Simulation summary

[a search for the full decomposition (r2SCAN), in part estimated by learned potentials] NaGdIrH6 (F-43m): average H2 desorption energy for complete release = 1.09 eV per molecule, total releasable H2 content by weight = 1.60 %